Calculations on CuAlI$_{4}$ (space group #82) with PBEsol yield a softest optical mode frequency at q = 0 (negative if unstable) of 38.44 cm⁻¹, a Tr(κ$_{L}$)/3 at 300 K of 0.472 W/mK, a lattice thermal conductivity perpendicular to the c axis at 300 K of 0.378 W/mK and an average κ$_{L}$ at 300 K (isotopically pure) of 0.472 W/mK.

With PET-OMat-S (machine-learned potential), we obtain for Nb$_{3}$Au (space group #223) (biaxially strained by +3% in the (111) plane) a softest optical mode frequency at q = 0 (negative if unstable) of 70.14 cm⁻¹.

Calculations on yttrium monocarbide (YC) (space group #166) (keeping the YB lattice) with r²SCAN yield a softest optical mode frequency at q = 0 (negative if unstable) of -478.3 cm⁻¹.

With PBEsol, we obtain for Sr$_{2}$ZnO$_{3}$ (space group #62) a softest optical mode frequency at q = 0 (negative if unstable) of 55.59 cm⁻¹.

Calculations on ZrGaAl$_{2}$ (space group #139) (P = 20 GPa) with HSE06 yield a softest optical mode frequency at q = 0 (negative if unstable) of 104.2 cm⁻¹.

Calculations on β-tin (ε$_{biax}$ = +2% in the (110) plane, all other strains zero) with PBEsol yield a softest optical mode frequency at q = 0 (negative if unstable) of 43.31 cm⁻¹.

Calculations on KNaOsO$_{4}$ (space group #82) with PBEsol yield a softest optical mode frequency at q = 0 (negative if unstable) of 98.76 cm⁻¹, a relative permittivity ε$_{r}$ (electronic contribution, averaged over directions) of 2.676 and a long-wavelength index of refraction (isotropic average) of 1.636.

With SevenNet-l3i5 (machine-learned potential), we obtain for ZrPdGe$_{2}$ (space group #129) a softest optical mode frequency at q = 0 (negative if unstable) of 62.41 cm⁻¹.

Calculations on InAl$_{7}$N$_{5}$AsP$_{2}$ (space group #6) ([010] axis strained uniaxially by +2%) with r²SCAN yield a softest optical mode frequency at q = 0 (negative if unstable) of 80.88 cm⁻¹.

Calculations on Ag$_{2}$CuAl (space group #10) with HSE06 yield a softest optical mode frequency at q = 0 (negative if unstable) of 43.51 cm⁻¹.

Calculations on In$_{2}$AlN$_{2}$As (space group #156) with PET-OMat-S (machine-learned potential) yield a softest optical mode frequency at q = 0 (negative if unstable) of 25.01 cm⁻¹.

Calculations on Bi$_{4}$Se$_{2}$S (space group #166) (P = 1.5 GPa) with LDA yield a softest optical mode frequency at q = 0 (negative if unstable) of 33.53 cm⁻¹.

With r²SCAN+rVV10, we obtain for ordered PtS$_{0.5}$Se$_{1.5}$ (space group #164) a softest optical mode frequency at q = 0 (negative if unstable) of 93.77 cm⁻¹.

With r²SCAN, we obtain for Pd$_{6}$In$_{3}$Ti$_{2}$Ga (space group #65) a softest optical mode frequency at q = 0 (negative if unstable) of 41.59 cm⁻¹.

With MACE-MPA-0 (machine-learned potential), we obtain for MoPt (space group #51) a softest optical mode frequency at q = 0 (negative if unstable) of 84.87 cm⁻¹.

With rVV10, we obtain for IrSnSe$_{4}$ (space group #12) (biaxially strained by -1.6% in the (100) plane) a softest optical mode frequency at q = 0 (negative if unstable) of 56.19 cm⁻¹.

Calculations on ordered In$_{0.5}$Al$_{0.5}$Sb (space group #115) (ε$_{biax}$ = +1.6% in the (001) plane, all other strains zero) with PBEsol yield a softest optical mode frequency at q = 0 (negative if unstable) of 40.48 cm⁻¹.

With HSE06, we obtain for As$_{4}$O$_{7}$ (space group #2) a softest optical mode frequency at q = 0 (negative if unstable) of 39.73 cm⁻¹.

Calculations on Cu$_{2}$ZnSnSe$_{3}$S (space group #8) with r²SCAN yield a softest optical mode frequency at q = 0 (negative if unstable) of 61.39 cm⁻¹.

Calculations on NbTi$_{2}$CN$_{2}$ (space group #38) with SevenNet-0 (machine-learned potential) yield a softest optical mode frequency at q = 0 (negative if unstable) of 78.23 cm⁻¹.

Calculations on Ti$_{2}$CAs (space group #194) with PBEsol yield a softest optical mode frequency at q = 0 (negative if unstable) of 121.5 cm⁻¹, a phonon-limited in-plane resistivity ρ$_{ab}$ at 300 K of 34.23 μΩ-cm, an e-ph resistivity at 300 K (I ∥ c) of 18.75 μΩ-cm, a λ$_{ep}$ of 0.503 and an electronic mean free path at T = 300 K of 4.673 nm.

With HSE06, we obtain for ZnGaPO (space group Pca21) a softest optical mode frequency at q = 0 (negative if unstable) of 86.02 cm⁻¹.

With r²SCAN, we obtain for LiTi$_{2}$IO$_{6}$ (space group #146) a softest optical mode frequency at q = 0 (negative if unstable) of 40.06 cm⁻¹.

Calculations on AuAlSeTe (space group I212121) with PET-MAD-S 1.6 (machine-learned potential) yield a softest optical mode frequency at q = 0 (negative if unstable) of -29.78 cm⁻¹.

Calculations on NaZnCl$_{3}$ (space group #148) with MACE-MPA-0 (machine-learned potential) yield a softest optical mode frequency at q = 0 (negative if unstable) of 53.32 cm⁻¹.

Calculations on BaAuIn$_{3}$ (space group #107) with PET-MAD-S 1.6 (machine-learned potential) yield a softest optical mode frequency at q = 0 (negative if unstable) of 48.46 cm⁻¹.

With LDA, we obtain for Zr2InAl (space group P4/mmm) (-0.5% biaxial strain in the (100) plane) a softest optical mode frequency at q = 0 (negative if unstable) of 106.1 cm⁻¹.

With PBEsol, we obtain for Hf2SiO (space group P63/mmc) (+1.5% biaxial strain in the (0001) plane) a softest optical mode frequency at q = 0 (negative if unstable) of 60.57 cm⁻¹.

With PBEsol, we obtain for Zr$_{3}$WN$_{4}$ (space group #25) a softest optical mode frequency at q = 0 (negative if unstable) of 129.4 cm⁻¹, a λ$_{ep}$ of 0.447 and an electronic mean free path at T = 300 K of 4.768 nm.

Calculations on Ga$_{2}$Al$_{3}$P$_{4}$As (space group #44) (P = 2 GPa) with PBEsol yield a softest optical mode frequency at q = 0 (negative if unstable) of 73.27 cm⁻¹.

Calculations on NbIr (space group #123) (biaxially strained by +1.6% in the (110) plane) with PBEsol yield a softest optical mode frequency at q = 0 (negative if unstable) of 142.7 cm⁻¹.

Calculations on ScMgLa2 (space group Pmm2) with PBEsol yield a softest optical mode frequency at q = 0 (negative if unstable) of 51.13 cm⁻¹.